Calculated properties

Q: What does TASK on r²SCAN geometries give for the F-43m phase of AlAs with C-for-Al substitution at 6.25% of the Al positions (doping level 1.4×10²¹ cm⁻³) (periodic charge-neutral doping, pristine r2SCAN lattice constants, SOC not included) (remark: not checked against measurements)?
A: The proportion of the CBM wavefunction residing on C is 9.3 % and the CB edge exchange splitting (minority spin minus majority spin) is 0.107 eV.